Calculated properties

Compound  Case  Theory  Remark  Result
amorphous phase of In-Ga-Zn-O with 3:1:1 cation stoichiometry  O atom (bonded to 3 In and 1 Zn at 1.96 to 2.26 Å), defect-free, quenched sample 1  r2SCAN with semicore states  such values missed their lab check; a learned potential made the glass  oxygen-17 quadrupolar coupling C_Q -2.32 MHz
amorphous phase of In-Ga-Zn-O with 1:3:6 cation stoichiometry  O atom (bonded to 1 In and 2 Zn; 3.14 Å from the defect) at an O vacancy (charge +2; the missing O was bonded to 1 In, 2 Ga and 1 Zn; nearest metals Zn at 2.3 Å, In at 2.6 Å, Ga at 2.8 Å, Ga at 2.9 Å and Ga at 3.1 Å)  HSE06 on r2SCAN geometries  such values missed their lab check; a learned potential made the glass  oxygen-17 quadrupolar coupling C_Q 4.47 MHz
InGaZnO₄ quenched into the amorphous state at 3 K ps⁻¹  O atom (bonded to 1 In, 1 Ga and 1 Zn; 3.71 Å from the defect) at interstitial H (charge -1; as a hydroxyl; nearest metals Zn at 2.4 Å, Ga at 2.5 Å, In at 2.6 Å, In at 2.7 Å and Zn at 3.0 Å)  HSE06 on r2SCAN geometries  such values missed their lab check; a learned potential made the glass; it may ionize in a larger cell; metals trap two of the electrons, and in HSE06 such forms are almost never as stable as charge +1; includes a lasting rearrangement of the glass  oxygen-17 quadrupolar coupling C_Q 3.39 MHz
amorphous indium gallium oxide with an atomic In:Ga ratio of 1:1  O atom (bonded to 1 In and 2 Ga at 1.79 to 2.06 Å), defect-free, quenched sample 2  DFT (r2SCAN)  such values missed their lab check; a learned potential made the glass  oxygen-17 quadrupolar coupling C_Q 4.91 MHz; asymmetry ηQ of the quadrupole coupling tensor 0.24
amorphous In-Ga-Zn oxide (In:Ga:Zn = 3:1:2)  O atom (bonded to 3 In and 1 Zn at 1.91 to 2.29 Å), defect-free, quenched sample 3  HSE06 on r2SCAN geometries  such values missed their lab check; a learned potential made the glass  oxygen-17 quadrupolar coupling C_Q -1.69 MHz
amorphous phase of In-Ga-Zn-O with 1:3:2 cation stoichiometry  O atom (bonded to 3 Ga; 3.56 Å from the defect) at an O vacancy holding one H (charge +1; as H on metal; the missing O was bonded to 1 In and 2 Ga; nearest metals Ga at 1.9 Å, Ga at 1.9 Å, In at 2.7 Å, Zn at 3.4 Å and In at 3.5 Å)  HSE06 on r2SCAN geometries  such values missed their lab check; a learned potential made the glass  oxygen-17 quadrupolar coupling C_Q 5.27 MHz
In₂O₃ in the amorphous phase  O atom (neighbours In at 2.10 Å (which has 5 O), In at 2.11 Å (6 O), In at 2.13 Å (5 O); 2.68 Å from the defect) at interstitial H (charge -1; as H on metal; nearest metals In at 1.8 Å, In at 2.0 Å, In at 2.5 Å, In at 3.3 Å and In at 3.7 Å)  HSE06 on r2SCAN geometries  such values missed their lab check; a learned potential made the glass; usually not the lowest form at this charge  oxygen-17 quadrupolar coupling C_Q 4.84 MHz; asymmetry ηQ of the quadrupole coupling tensor 0.41
amorphous phase of In-Ga-Zn-O with 10:1:1 cation stoichiometry  O atom (bonded to 2 In and 1 Ga at 1.86 to 2.14 Å), defect-free, quenched sample 1  DFT (r2SCAN)  such values missed their lab check; a learned potential made the glass  oxygen-17 quadrupolar coupling C_Q 4.17 MHz; asymmetry ηQ of the quadrupole coupling tensor 0.35